{"formula": "Pb2Sn2S2TeSe", "sg": "#12", "xc": "r2SCAN+rVV10", "remark": "doubtful: it includes the strain energy of another functional's geometry", "energy relative to the composition-weighted average of PbSnSSe and PbSnSTe in their R-3m forms [meV/atom]": 12.81}